hybrid DFT (HSE06) run on Nb2Rh2InSb in I-42d finished: calculated minimum direct band gap = 0.859 eV, arithmetic mean of the Voigt and Reuss shear moduli = 71.99 GPa, Young's modulus (Voigt–Reuss–Hill average) = 189.9 GPa, C11 = 267.5 GPa, C12 = 128.0 GPa, C13 = 129.2 GPa
DFT-PBEsol run on GaAlNSb in P2/m (remark: doubtful: the k-mesh, or the interpolation on it, may be too coarse) finished: formation enthalpy = -0.08 eV/atom
MACE-MPA-0 (machine-learned potential) run on Pd2Cu7Sn3 in Imm2 finished: V/N = 14.8 Å^3/atom
MACE-MPA-0 (machine-learned potential) run on FePd in Pmma (remark: without LO-TO splitting) finished: ω_max(Γ) = 216 cm^-1